bare Ru(0001) slab, reaction [C6H5O]* + Hf(NMe2)4 → NMe2* + [C6H5O]Hf(NMe2)3* (Hf(NMe2)4 = tetrakis(dimethylamido)hafnium) at a full inhibitor layer of phenol (bound by phenol → C6H5O* + ½ H2; 2.5 per nm²), less one molecule per cell,, slab cell with a surface area of 1.57 nm² by rev-vdW-DF2//r2SCAN+rVV10 (remark: not checked against measurements; an unconfirmed saddle) → transition-state energy relative to the separated reactants 0.06 eV, ETS − EIS, with the adsorbed state as initial state (IS) 0.97 eV
amorphous Al₂O₃ with a surface F density of 7.2 nm⁻², reaction F* + HfCl4 → Cl* + HfFCl3 at a full inhibitor layer of (dimethylamino)trimethylsilane (bound by SiMe3(NMe2) → SiMe3(NMe2)*; 0.9 per nm²), slab cell with a surface area of 1.11 nm² by HSE06-D3(BJ)//r2SCAN+rVV10 (remark: not checked against measurements; from a constrained structure, not a true saddle; one patch of a glass that a learned potential made; the slab has a lower form) → transition-state energy relative to the separated reactants -0.86 eV, ETS − EIS, with the adsorbed state as initial state (IS) 0.64 eV, TS energy on the inhibited surface relative to that on the uninhibited surface, each at its best site -0.04 eV
bare Co(0001) slab, reaction MoCl5 → MoCl4* + Cl* at a full inhibitor layer of butanal (bound by butanal → C4H7O* + ½ H2; 6.1 per nm²), slab cell with a surface area of 1.47 nm² by rev-vdW-DF2//r2SCAN+rVV10 (remark: not checked against measurements; an unconfirmed saddle; the inhibitors move aside, over an unknown barrier) → transition-state energy relative to the separated reactants 1.46 eV
amorphous HfO₂ with a surface F density of 6.7 nm⁻², reaction MoO2Cl2 → MoO2Cl* + Cl* at a full inhibitor layer of butanethiol (bound by BuSH + F* → C4H9S* + HF; 4.2 per nm²), slab cell with a surface area of 1.19 nm² by rev-vdW-DF2//r2SCAN+rVV10 (remark: not checked against measurements; from a constrained structure, not a true saddle; one patch of a glass that a learned potential made; the slab has a lower form) → transition-state energy relative to the separated reactants 0.49 eV, ETS − EIS, with the adsorbed state as initial state (IS) 1.34 eV, TS energy on the inhibited surface relative to that on the uninhibited surface, each at its best site 1.03 eV
Si(100)-(2×1), with one NH2 and one H on each dimer, and every NH2 on the same side of the row, reaction Si-H* + RuO4 → Si-(RuO4·H)*, 1.18 nm² cell by rev-vdW-DF2//r2SCAN+rVV10 (remark: r2SCAN+rVV10 missed its lab check on barriers; a lower path may exist) → transition-state energy relative to the separated reactants -0.59 eV
hydroxylated ZrO₂(-111) in the monoclinic phase, with 4.5 bridging OH/nm², reaction Si(nPr)(OMe)3 → Si(nPr)(OMe)2* + OMe* (with one of the surface's OH pulled off it and onto the Si; Si(nPr)(OMe)3 = trimethoxy(propyl)silane), slab cell with a surface area of 1.33 nm² by rev-vdW-DF2//r2SCAN+rVV10 (remark: r2SCAN+rVV10 missed its lab check on barriers; a higher saddle may lie on the way) → transition-state energy relative to the separated reactants -1.21 eV
(2×1)-O/Mo(110) with 1/2 ML of O at 3-fold sites, reaction Ru(tmm)(CO)3 → C7H5O3Ru* + H* (by C-H scission, on the surface's metal atoms; Ru(tmm)(CO)3 = tricarbonyl(trimethylenemethane)ruthenium), slab cell with a surface area of 1.12 nm² by RPBE//r2SCAN+rVV10 (remark: r2SCAN+rVV10 missed its lab check on barriers; the saddle may be that of another motion) → transition-state energy relative to the separated reactants 1.84 eV
bare W(110) slab, reaction [C4H11O3Si]H* + HfCp(NMe2)3 → [C4H11O3Si]Hf(C5H5)(NMe2)2* + HNMe2 (HfCp(NMe2)3 = (cyclopentadienyl)tris(dimethylamido)hafnium) at a full inhibitor layer of butyltrihydroxysilane (bound by Si(nBu)(OH)3 → SiC4H11O3* + ½ H2; 5.4 per nm²), slab cell with a surface area of 1.48 nm² by rev-vdW-DF2//r2SCAN+rVV10 (remark: not checked against measurements; from a constrained structure, not a true saddle) → transition-state energy relative to the separated reactants 5.03 eV, ETS − EIS, with the adsorbed state as initial state (IS) 5.51 eV
amorphous MoO3 with 4.1 OH per nm² (a model of molybdenum's native oxide), reaction O-H* + Hf(NMe2)4 → O-Hf(NMe2)3* + HNMe2 (Hf(NMe2)4 = tetrakis(dimethylamido)hafnium) at a full inhibitor layer of 3-hexyne (bound by hexyne + H* → C6H11*; 2.7 per nm²), less one molecule per cell,, 1.46 nm² cell by HSE06-D3(BJ)//r2SCAN+rVV10 (remark: not checked against measurements; a surface atom is drawn up, over an unknown barrier; from a constrained structure, not a true saddle; one patch of a glass that a learned potential made) → transition-state energy relative to the separated reactants -1.02 eV
amorphous SiO2 with 4.1 OH per nm², reaction O-[C3H9Si]* + AlHMe2 → O-AlHMe* + [C3H9Si]Me (AlHMe2 = hydridodimethylaluminium) at a full inhibitor layer of (dimethylamino)trimethylsilane (bound by SiMe3(NMe2) + H* → SiC3H9* + C2H7N; 2.8 per nm²), 1.45 nm² cell by optB88-vdW//r2SCAN+rVV10 (remark: not checked against measurements; one patch of a glass that a learned potential made; the slab has a lower form) → transition-state energy relative to the separated reactants 0.56 eV, ETS − EIS, with the adsorbed state as initial state (IS) 1.35 eV, final-state energy with products adsorbed, relative to reactants at infinite separation -0.65 eV, reaction energy to the fully separated products, referenced to the separated reactants -0.93 eV
clean (100)-oriented TiN surface, reaction Mo(CO)6 → Mo(CO)5* + CO* at a full inhibitor layer of 1,2,4-triazole (bound by triazole → C2H2N3* + ½ H2; 5.6 per nm²), less one molecule per cell,, slab cell with a surface area of 1.78 nm² by rev-vdW-DF2//r2SCAN+rVV10 (remark: not checked against measurements; from a constrained structure, not a true saddle; its electronic state is in doubt) → transition-state energy relative to the separated reactants 3.78 eV, ETS − EIS, with the adsorbed state as initial state (IS) 4.45 eV, TS energy on the inhibited surface relative to that on the uninhibited surface, each at its best site 4.35 eV
model Ru native oxide: disordered RuO₂ overlayer on Ru(0001), 3.8 OH per nm², reaction O-H* + Hf(NMe2)4 → O-Hf(NMe2)3* + HNMe2 (Hf(NMe2)4 = tetrakis(dimethylamido)hafnium) at a full inhibitor layer of pyridine (bound by pyridine → pyridine*; 1.9 per nm²), slab cell with a surface area of 1.57 nm² by r2SCAN+rVV10 (remark: not checked against measurements; one patch of a glass that a learned potential made; the reference layer relaxed to a lower form) → transition-state energy relative to the separated reactants -1.65 eV, TS energy on the inhibited surface relative to that on the uninhibited surface, each at its best site 1.68 eV, final-state energy with products adsorbed, relative to reactants at infinite separation -2.45 eV, reaction energy to the fully separated products, referenced to the separated reactants -2.48 eV
bare Cu(111) slab, reaction [C6H6N]* + AlEt3 → Et* + [C6H6N]AlEt2 (AlEt3 = triethylaluminium) at a full inhibitor layer of aniline (bound by aniline → C6H6N* + ½ H2; 5.4 per nm²), less one molecule per cell,, slab cell with a surface area of 1.48 nm² by optB88-vdW//r2SCAN+rVV10 (remark: not checked against measurements; a lower path may exist; from a constrained structure, not a true saddle) → transition-state energy relative to the separated reactants 1.78 eV, ETS − EIS, with the adsorbed state as initial state (IS) 2.67 eV
wurtzite CoO(0001) with 5.7 bridging OH per nm² (a model of cobalt's native oxide), reaction Ru(tmm)(CO)3 → C7H5O3Ru* + H* (by C-H scission, and then H2O leaves to the gas; Ru(tmm)(CO)3 = tricarbonyl(trimethylenemethane)ruthenium) at a full inhibitor layer of aniline (bound by aniline + OH* → C6H6N* + H2O; 3.6 per nm²), less one molecule per cell,, 1.40 nm² cell by HSE06-D3(BJ)//r2SCAN+rVV10 (remark: not checked against measurements; an unconfirmed saddle) → transition-state energy relative to the separated reactants 0.41 eV, ETS − EIS, with the adsorbed state as initial state (IS) 1.15 eV, TS energy on the inhibited surface relative to that on the uninhibited surface, each at its best site 0.14 eV
clean NiSi(010) facet (space group No. 62 in the Pnma setting, shortest lattice vector b), reaction Ru(tmm)(CO)3 → Ru(tmm)(CO)2* + CO* (Ru(tmm)(CO)3 = tricarbonyl(trimethylenemethane)ruthenium) at a full inhibitor layer of butanethiol (bound by BuSH → C4H9S* + H*; 4.4 per nm²), less one molecule per cell,, slab cell with a surface area of 1.13 nm² by rev-vdW-DF2//r2SCAN+rVV10 (remark: not checked against measurements; the reference layer relaxed to a lower form; the slab has a lower form) → transition-state energy relative to the separated reactants 2.20 eV, ETS − EIS, with the adsorbed state as initial state (IS) 2.40 eV, TS energy on the inhibited surface relative to that on the uninhibited surface, each at its best site 3.35 eV, final-state energy with products adsorbed, relative to reactants at infinite separation 0.71 eV
amorphous Ta2O5 with 4.7 OH per nm², carrying the product of Ru(PhEt)(Et-chd) → RuC8H12* + C8H10* (and then C8H10 leaves to the gas), reaction Ru(Et-chd)* + H2 → RuH(Et-chd·H)*, slab cell with a surface area of 1.27 nm² by optB88-vdW//r2SCAN+rVV10 (remark: not checked against measurements; a barrierless path may exist; a lower path may exist; one patch of a glass that a learned potential made; the precursor's own reaction is doubtful; the slab has a lower form) → transition-state energy relative to the separated reactants 0.64 eV, largest barrier from a minimum on the path itself 0.94 eV
amorphous Si3N4 with 4.3 NH2 and 4.3 NH per nm², reaction N-H* + Hf(NMe2)4 → N-Hf(NMe2)3* + HNMe2 (Hf(NMe2)4 = tetrakis(dimethylamido)hafnium) at a full inhibitor layer of pinacolborane (bound by HBpin + H* → BC6H12O2* + H2; 1.7 per nm²), 1.16 nm² cell by HSE06-D3(BJ)//r2SCAN+rVV10 (remark: not checked against measurements; its edge-sharing tetrahedra may be unusually reactive; one patch of a glass that a learned potential made; the slab has a lower form) → transition-state energy relative to the separated reactants 0.56 eV, ETS − EIS, with the adsorbed state as initial state (IS) 1.45 eV, TS energy on the inhibited surface relative to that on the uninhibited surface, each at its best site 1.49 eV, final-state energy with products adsorbed, relative to reactants at infinite separation 0.46 eV, reaction energy to the fully separated products, referenced to the separated reactants 0.96 eV
bare CoSi2(111), ending in a Si-Co-Si trilayer, reaction MoCl5 → MoCl4* + Cl* at a full inhibitor layer of butanethiol (bound by BuSH → C4H9S* + H*; 3.6 per nm²), 1.10 nm² cell by optB88-vdW//r2SCAN+rVV10 (remark: not checked against measurements; from a constrained structure, not a true saddle) → transition-state energy relative to the separated reactants -1.50 eV, TS energy on the inhibited surface relative to that on the uninhibited surface, each at its best site 0.79 eV
(0001)-oriented hexagonal La₂O₃ with a hydroxyl-terminated surface carrying 10.0 OH sites per nm², reaction O-H* + Ru(EtCp)2 → O-Ru(EtCp)* + EtCpH (Ru(EtCp)2 = bis(ethylcyclopentadienyl)ruthenium) at a full inhibitor layer of butanethiol (bound by BuSH + OH* → C4H9S* + H2O; 5.8 per nm²), slab cell with a surface area of 1.20 nm² by HSE06-D3(BJ)//r2SCAN+rVV10 (remark: not checked against measurements; from a constrained structure, not a true saddle; the slab has a lower form; the surface has many forms, and lower ones may exist) → transition-state energy relative to the separated reactants 12.15 eV, TS energy on the inhibited surface relative to that on the uninhibited surface, each at its best site 10.83 eV
H-passivated Ge(100)-2×1 with each dimer atom bonded to one H, reaction Ge-H* + MoCl5 → Ge-MoCl4* + HCl, slab cell with a surface area of 1.28 nm² by optB88-vdW//r2SCAN+rVV10 (remark: r2SCAN+rVV10 missed its lab check on barriers) → transition-state energy relative to the separated reactants -0.50 eV